First-principles data

We ran PET-OMAD-S (machine-learned potential) on PtS [P42/m] (+2% biaxial strain in the (100) plane) and found that its E(ε) − E(0) is 8.420 meV/atom and its average in-plane normal stress (+ tensile, − compressive) is 3.887 GPa.
When Cs2O4U [I4/mmm] (+0.75% biaxial strain in the (001) plane) is calculated with PET-OMat-S+D3(BJ) (machine-learned potential), the E(ε) − E(0) is 1.030 meV/atom and the average in-plane normal stress (+ tensile, − compressive) is 1.046 GPa.